Computed values

When F–H bond scission in adsorbed HF on Rh(111) with a F precoverage of 11.9 × 10^14 cm⁻² (1.01 nm² of surface per periodic cell) is calculated with optB88-vdW//rev-vdW-DF2 (remark: not checked against measurements; an adsorbed state may be short-lived), the reaction energy (each species adsorbed separately) is 2.38 eV.